DFT results

diamond cubic Si in Fd3̄m, substitutional Cd impurity (Cd_Si), charge +1, spin 3/2, about Td symmetry, nucleus: Si with 4 Si at 2.33 to 2.36 Å, 3.89 Å from the atom with the most spin, mean of 12 alike by DD-PBE0 on HSE06 geometries → net spin on the atom (in its Voronoi cell) 0.034 electrons